First-principles data

## hfac adsorbed on Ir(211), hfac: hexafluoroacetylacetonate
rev-vdW-DF2 results
minimum adsorbate–surface O–Ir distance: 2.01 angstrom
minimum adsorbate–surface C–Ir distance: 2.11 angstrom
r_max(O–C), adsorbate-internal bonds: 1.36 angstrom
r_max(C–C), adsorbate-internal bonds: 1.54 angstrom
r_max(C–F), adsorbate-internal bonds: 1.36 angstrom

## tetragonal rutile SnO2, point defect N_O, charge +2, spin 1/2, about C1 symmetry, nucleus: O with 1 N at 1.40 Å and 3 Sn at 2.20 to 2.44 Å, 1.4 Å from the atom with the most spin
HSE results
remark: this charge is never the stable one
Np↑ − Np↓ in the atom's PAW sphere: 0.072 electrons

## elementary step CH3O* → HCHO* + H* on the Si-terminated (210) surface of HfSi (cell with b < c < a)
RPBE//rev-vdW-DF2 results
remark: not checked against measurements
reaction energy relative to isolated adsorbed species, without coadsorbate interactions: 0.94 eV

## surface step CHCHCHCH(CH)O* + O* → CHCHCHCH(C)O* + OH* on the (111) face of molybdenum
harmonic transition-state theory on optB88-vdW//rev-vdW-DF2 results
remark: the same calculation in rev-vdW-DF2 missed its lab check on barriers
log10 of the forward rate constant in s⁻¹ at 200 °C, per site at unit coverages: 2.9
log10 of the forward rate constant in s⁻¹ at 300 °C, per site at unit coverages: 4.7
log10 of the forward rate constant in s⁻¹ at 400 °C, per site at unit coverages: 6.0
log10 of the reverse rate coefficient in s⁻¹ per surface site at 300 °C, for unit coverages of the reacting species: 4.0

## bare Co(0001), reaction MoO2Cl* → MoO2* + Cl* (further dissociation; following MoO2Cl2 → MoO2Cl* + Cl*; the grafted Mo is bonded to four Co of the surface), 0.84 nm² cell
transition-state theory on r²SCAN+rVV10 results
remark: not checked against measurements
log10(k/s⁻¹) at 100 °C: 5.1
log10(k/s⁻¹) at 200 °C: 6.7
log10(k/s⁻¹) at 300 °C: 7.7
log10(k/s⁻¹) at 400 °C: 8.4

## aqueous conversion of [Cu(C2H4NO2)(H2O)] (distorted T-shaped, singlet, ligand bound by 1 amine N and 1 carboxyl O) to [Cu(C2H4NO2)(H2O)3] (seesaw, singlet, ligand bound by 1 amine N), balanced by liquid water; ligand, in any protonation state: glycinate
r²SCAN-D4/SMD//B3LYP-D4 with no outer waters results
remark: not checked against measurements
ΔG°(25 °C): 19.6 kJ/mol

## H atom adsorbed on the Ru(10-15) surface
rev-vdW-DF2 results
adsorbate net charge from Bader charge analysis: -0.28 e
ΔWF on adsorption, 1.35 nm² per adsorbate: 0.10 eV
maximum harmonic vibrational wavenumber of the adsorbate: 1297 cm⁻¹

## gaseous TaCl2⁻, triplet, anion of: tantalum dichloride
ωB97X-D3(BJ) results
remark: a ground state's spin is unsure
vibrational zero-point energy: 0.049 eV